Computed values

[r2SCAN+U] Cs2MnF5 (P4/mmm): mass per unit volume = 3.97 g/cc, signed distance to the hull of all other phases (positive above) = -35 meV/atom
[DFT (r2SCAN)] WZn2HgN4 (Pmn2_1): mass per unit volume = 8.89 g/cc, signed distance to the hull of all other phases (positive above) = 215 meV/atom, atomization energy per atom = 3.94 eV/atom
[r2SCAN+U] V5O6 (C2/m): mass per unit volume = 5.15 g/cc
[r2SCAN+rVV10] CdSrSe2 (Pnma), non-spin-polarized: mass per unit volume = 5.45 g/cc, atomization energy per atom = 3.67 eV/atom
[DFT (r2SCAN)] FeSrO2Cl (Pnna): mass per unit volume = 4.18 g/cc, signed distance to the hull of all other phases (positive above) = 31 meV/atom, atomization energy per atom = 5.03 eV/atom
[DFT (PBE)] rock-salt SnSe (Fm-3m): mass per unit volume = 5.90 g/cc, signed distance to the hull of all other phases (positive above) = -122 meV/atom, atomization energy per atom = 3.33 eV/atom, DOS at EF = 0.01 per eV per atom; vs lab value: SnSe (Pnma): cohesive energy 619 kJ/mol (heats of formation); SnSe (orthorhombic, Pnma): density 6.18 g/cm³
[DFT (r2SCAN)] ScB3O6 (R3): mass per unit volume = 3.63 g/cc, atomization energy per atom = 6.68 eV/atom
[DFT (r2SCAN)] CoCN2 (P6_3/mmc): mass per unit volume = 4.05 g/cc, signed distance to the hull of all other phases (positive above) = 108 meV/atom, atomization energy per atom = 5.38 eV/atom
[DFT (r2SCAN)] CoTiH (Pmma): mass per unit volume = 6.22 g/cc, signed distance to the hull of all other phases (positive above) = 18 meV/atom, atomization energy per atom = 4.31 eV/atom, DOS at EF = 0.22 per eV per atom
[DFT (r2SCAN)] MnCrB8 (P2/m): mass per unit volume = 4.43 g/cc, signed distance to the hull of all other phases (positive above) = 0 meV/atom, atomization energy per atom = 5.88 eV/atom, DOS at EF = 0.09 per eV per atom
[DFT (PBEsol)] ThTi2H6 (R3): mass per unit volume = 7.04 g/cc, DOS at EF = 0.39 per eV per atom
[DFT (r2SCAN)] Li4SnS4 (I41/a): mass per unit volume = 2.63 g/cc, signed distance to the hull of all other phases (positive above) = 73 meV/atom, atomization energy per atom = 3.51 eV/atom; vs lab value: Li4SnS4 (orthorhombic, Pnma): density 2.6 g/cm³ (100 K, X-ray density)
[DFT (PBE)] VOBr (Pmmn): mass per unit volume = 3.96 g/cc, signed distance to the hull of all other phases (positive above) = 52 meV/atom, atomization energy per atom = 4.91 eV/atom, DOS at EF = 0.86 per eV per atom; vs lab value: density 4.53 g/cm³ (X-ray density)
[DFT (r2SCAN)] B2O3 (I-42d): mass per unit volume = 0.44 g/cc, signed distance to the hull of all other phases (positive above) = 36 meV/atom, atomization energy per atom = 6.69 eV/atom; vs lab value: B2O3 (amorphous, vitreous): density 1.844 g/cm³ (298 K); B2O3 (phase not stated): cohesive energy 6.467 eV per atom (heats of formation)
[r2SCAN+rVV10] AgCsCl2 (P4/nmm): mass per unit volume = 4.25 g/cc, signed distance to the hull of all other phases (positive above) = -7 meV/atom, atomization energy per atom = 3.16 eV/atom
[r2SCAN+U] CrAl3O6 (R-3): mass per unit volume = 4.31 g/cc, signed distance to the hull of all other phases (positive above) = 18 meV/atom